Computed values

* LaYCu2 (No. 123): r²SCAN cell parameter a 5.051 Å, unit-cell parameter c 3.513 Å
* Zn2SiO5 (Cm): HSE06 cell parameter a 7.700 Å, b-axis length 11.16 Å, unit-cell parameter c 5.106 Å
* SnGe14Si (No. 156): r²SCAN cell parameter a 4.036 Å, unit-cell parameter c 26.51 Å
* Pd7SnP2Te2 (No. 139): r²SCAN cell parameter a 3.945 Å, unit-cell parameter c 28.60 Å
* Mg2HfPt3 (No. 164): r²SCAN cell parameter a 4.559 Å, unit-cell parameter c 11.09 Å
* Al3N2P (I-4m2), Ge substituting for P, 1 in 9: r²SCAN cell parameter a 3.355 Å, unit-cell parameter c 14.10 Å, doped-site bond distance d_avg, averaged over the 4 nearest neighbours 2.327 Å, relative change in volume per atom 0.379 %
* CdGePAs (No. 9), Ag incorporated on the Cd sublattice, doped with 25% silver: r²SCAN cell parameter a 8.315 Å, b-axis length 8.290 Å, unit-cell parameter c 6.805 Å, doped-site bond distance d_avg, averaged over the 4 nearest neighbours 2.524 Å, relative change in volume per atom -1.407 %
* Ti4AuN3 (No. 194): r²SCAN cell parameter a 3.000 Å, unit-cell parameter c 23.37 Å